Simulation summary

| Crystal | System | Functional | Remark | C-Hf distance at the transition state (a bond that the reaction forms) [Å] | Si-F distance at the transition state (a bond that the reaction forms) [Å] | Si-C distance at the transition state (a bond that the reaction breaks) [Å] | Lower bound on the transition state's imaginary frequency [cm-1] |
|---|---|---|---|---|---|---|---|
| fluorinated (-111) facet of m-HfO2 carrying 18.3 F per square nanometre | ligand transfer F* + Si(CH3)4 → CH3* + SiF(CH3)3, which hands CH3 to a top Hf atom (originally bonded to 5 F and 3 O), simulation cell with a 1.31 nm² cross-section parallel to the surface | r²SCAN+rVV10 | other bonds change too; the starting site has a lower form; the surface is metastable, as it has a lower form | 2.26 | 2.35 | 2.85 | 109 |